Simulation summary

Crystal  Case  Theory  Remark  Energetically favoured charge state with EF at the top of the In0.5Ga0.5As valence band [e]  Stable charge q at the In0.5Ga0.5As conduction-band edge Fermi level position [e]
As dangling bond backed by one each of As, Ga and In, with an Cl atom added, near the interface of Al2O3 on As-terminated In0.5Ga0.5As(001)  in In0.5Ga0.5As, 1.3 Å from the lower As-terminated In0.5Ga0.5As(001)/Al2O3 interface (no. 2)  TASK  one site in one model; shallow levels aren't counted; a lower structure may be missing; the passivant also bonds to other atoms; the passivant doesn't stay bonded at the defect; the defect moves or rebonds away from this site; a nearby site is lower; a lower state of another sort isn't counted  0.00  -2